Computed values

crystal & space group & method & formation energy from the elements [eV per atom] \\
\hline
NaBiTi$_2$O$_6$ (sodium bismuth titanate) & I4mm, tetragonal & r2SCAN & -2.6 \\